Calculated properties

Q: What does r2SCAN give for Ca2Pd2Au5In [P4/mbm]?
A: The states at Fermi level with spin-orbit coupling is 0.30 per eV per atom.